First-principles data

At the AM05 level, a V_{Se}^{0} center (site 2 of 2) in rhombohedral LaMn4Se8 in R-3m, No. 166 (26-atom cell) (remark: doubtful: the cells may differ in a second way, such as a distortion that only some of them made, so their differences needn't come from the stated change) shows a mean density of states in a window of roughly ±0.4 eV centred on EF of 0.740 states/eV per atom, a DOS spin polarization near EF of -3.48 %, a total magnetic moment per cell of 23.84 μB and a max. atomic spin moment ms of 3.881 μB.
At the BEEF-vdW level, an Al_{Si} center (site 1 of 2) in orthorhombic CaLaAgSi3 in Fmmm, No. 69 (1 in 12) shows a mean density of states in a window of roughly ±0.4 eV centred on EF of 0.374 states/eV per atom.